We ran DFT-PBEsol on rhombohedral YAuSe₂ in #166 and found that its V/N is 30 Å^3/atom.